DFT results

According to vdW-DF-C09, Ba4N4ClF (space group C2) (remark: doubtful: it includes the strain energy of another functional's geometry) has an energy of mixing ΔE_mix (reference states: Ba2N2F and Ba2N2Cl, both in space group C2/c) of 26.57 meV atom⁻¹.